Computed values

1. a-HfO$_{2}$ with an OH site density of 6.7 sites/nm², reaction O-H* + HfCp(OMe)3 → O-Hf(C5H5)(OMe)2* + MeOH (HfCp(OMe)3 = (cyclopentadienyl)trimethoxohafnium) at a full inhibitor layer of bis(dimethylamino)dimethylsilane (bound by SiMe2(NMe2)2 + H* → SiC4H12N* + C2H7N; 1.7 per nm²), 1.19 nm² cell, gas at 10 Pa: transition-state theory on ωB97M-V//r2SCAN+rVV10 (remark: not checked against measurements; from a constrained structure, not a true saddle; includes a rearrangement of the surface; one patch of a glass that a learned potential made; the top may be a constrained point on the way into the layer; with estimated vibrations) log10(r$_{net}$ / s⁻¹) per site at 150 °C, competing reactions neglected -4.5, log10(r$_{net}$ / s⁻¹) per site at 250 °C, competing reactions neglected -4.9, log10(r$_{net}$ / s⁻¹) per site at 350 °C, competing reactions neglected -5.1